Calculated properties

According to RPBE, substitutional nickel on the silicon site in RhSi (Pnma, no. 62) (remark: not checked against measurements; it's magnetic in only some functionals) has a formation energy relative to the most stable Ni site in the extreme Rh-rich limit, where a native defect has zero formation energy of 0.00 eV, a formation energy relative to the most stable Ni site in the extreme Si-rich limit, where a native defect has zero formation energy of 4.46 eV and a ΔEf relative to the most stable Ni site (midpoint chemical potentials) of 1.62 eV.

According to r²SCAN, substitutional nickel on the vanadium site in VSi2 (P6222, no. 180) (remark: not checked against measurements) has a formation energy relative to the most stable Ni site in the extreme V-rich limit, where a native defect has zero formation energy of 1.92 eV, a formation energy relative to the most stable Ni site in the extreme Si-rich limit, where a native defect has zero formation energy of 0.00 eV and a ΔEf relative to the most stable Ni site (midpoint chemical potentials) of 0.00 eV.

According to GGA-PBEsol, substitutional nickel on the aluminum site in CuAl (C2/m, no. 12) (the 4i Al site whose nearest neighbor is Cu at 2.50 Å, cell with β = 125°) (remark: not checked against measurements) has a formation energy relative to the most stable Ni site in the extreme Cu-rich limit, where a native defect has zero formation energy of 1.56 eV, a formation energy relative to the most stable Ni site in the extreme Al-rich limit, where a native defect has zero formation energy of 2.49 eV and a ΔEf relative to the most stable Ni site (midpoint chemical potentials) of 2.03 eV.

According to RPBE, Ni on Rh's site in RhAl (Pm-3m) (remark: not checked against measurements) has a formation energy relative to the most stable Ni site in the extreme Rh-rich limit, where a native defect has zero formation energy of 1.14 eV, a formation energy relative to the most stable Ni site in the extreme Al-rich limit, where a native defect has zero formation energy of 0.00 eV and a ΔEf relative to the most stable Ni site (midpoint chemical potentials) of 0.00 eV.